{"compound": "O8Rb3Ru2", "space_group": "R-3m, #166", "system": "double counting: following, kelvin: 600", "method": "PBEsol+DMFT at 600 K", "minimum of the magnetic-ion character at the VBM and at the CBM (DMFT, 0 if gapless or if the gap is set by a wide band) [%]": 0.0}
{"compound": "hexagonal nickel(II) selenide", "system": "double counting: following, kelvin: 600", "method": "PBEsol+DMFT at 600 K", "minimum of the magnetic-ion character at the VBM and at the CBM (DMFT, 0 if gapless or if the gap is set by a wide band) [%]": 0.0}